Calculated properties

| formula | space group | system | theory | remark | result |
|---|---|---|---|---|---|
| Ba2InTaO6 | Fm-3m | Sr substituting for Ba, 1 in 8 | r²SCAN | doubtful: it includes the strain energy of another functional's geometry | ΔE_sub 0.24 eV |
| AgRhGeS4 | Imma, No. 74 | phosphorus dopant on a sulfur site (next to 1 Ag, 1 Ge and 2 Rh), substituted fraction x = 1/16 | r²SCAN | doubtful: the moment doesn't fit the electron count, so bands are partly filled on this k-mesh | computed largest energy gap near the Fermi level 0.664 eV; computed ε(lowest unoccupied) − ε(highest occupied) 0.000 eV |
| CoNiCu2 | P3m1, No. 156 | neutral vacancy on the copper sublattice (next to 3 Co and 9 Cu), simulation box of 36 atoms | r2SCAN+rVV10 | - | electronic density of states near the Fermi level (within about 0.4 eV) 0.709 states/eV per atom; near-E_F spin polarization -58.94 %; net spin magnetisation per cell 23.04 μB; largest local magnetic moment (spin contribution) 2.004 μB |
| Cs2CdS2 | Ibam, No. 72 | copper dopant on a cadmium site, substituted fraction x = 1/6 | r2SCAN+D4 | doubtful | computed largest energy gap near the Fermi level 1.866 eV |
| SrCo2GeP | I4mm, No. 107 | - | PET-OMat-S (machine-learned potential) | - | enthalpy of formation -0.65 eV/atom |
| ZrSnSe4 | Pmn2_1, No. 31 | 2D sheet, layer count 2 | r2SCAN+D3(BJ) | - | cleaving energy 0.32 J m-2 |
| GaAl3Sb4 | P3m1 | Cd substituting for Ga, 1 in 4 | LAK | doubtful: it includes the strain energy of another functional's geometry | ΔE_sub 0.78 eV |
| InNbO4 | P2/c, No. 13 | zinc dopant on a niobium site, substituted fraction x = 1/4 | HSE | - | lattice parameter along the a axis 4.815 Å; unit-cell edge length b 5.832 Å; unit-cell parameter c 5.175 Å; average distance from the dopant site to its 6 nearest neighbors 2.040 Å; volumetric strain based on volume per atom 0.826 % |